## FeOCl-type zirconium nitride bromide
DFT-LDA results
remark: doubtful
CBM effective mass: 0.43 m_0

## hexagonal WAsBr (P6₃mc)
r²SCAN+D3(BJ) results
CBM effective mass: 0.51 m_0